DFT results

Formula  Space group  Method  Computed energy gap [eV]  measured
HgXe₃  P6₃/mmc, hexagonal  DD-r2SCANH with spin-orbit coupling  6.76  -
TlBiO₂  Pmm2, orthorhombic  HSE06  1.74  -
Rh₃Pb₇  Im-3m, cubic  r2SCAN  0.00  -
Na₂NbVN₄  Pc, monoclinic  r2SCAN  1.91  -
K2ZnI2F2  I4/mmm  HSE06  3.77  -
K4CdZnPb2  C2/m  HSE06  0.33  -
KZnI  P4/nmm  HSE06  3.49  -
Li₂GeSiO₅  P1, triclinic  HSE06  5.67  -
BaHg₂As₂  I4/mmm, tetragonal  r2SCAN  0.00  -
WO₂Br₂ (tungsten(VI) dioxydibromide)  Fmm2, orthorhombic  HSE06  2.49  -
ZnTa₂O₆ (zinc tantalate)  R3, rhombohedral  GW (G0W0@r2SCAN)  5.26  ZnTa2O6 (Pbcn): band gap 4.36 eV
ordered Rb₀.₅Li₀.₅Br  Cmc2₁, orthorhombic  r2SCAN  5.08  -
TlP₂N₃F₂  P321, trigonal  HSE06  5.64  -
Zn₅SbTe₃Br  P1, triclinic  HSE06  2.04  -
LiF (lithium fluoride)  P6₃/mmc, hexagonal  r2SCAN  8.87  LiF (Fm-3m): band gap 14.2 eV (single crystal, direct)
BaGa2Te4  Cccm  HSE06  1.34  -
Cs₂GeF₆ (caesium hexafluorogermanate)  Fm-3m, cubic  HSE06  8.62  -
RbHTe  Pmc21  DD-RSH-CAM with spin-orbit coupling  3.54  -
Sn(OH)Cl (stannous hydroxychloride)  C2/m, monoclinic  HSE06  3.25  -
InGa2Se2S  P1  evGW0  1.96  -
PtThO  P4/nmm  HSE06  0.29  -
CsNbB₂O₆  Pmn2₁, orthorhombic  HSE06  4.81  -
K2TlCl3  C2/m  HSE06  4.60  -
Rb₂PbCr₂O₈  R-3m, rhombohedral  DD-r2SCANH with spin-orbit coupling  4.56  -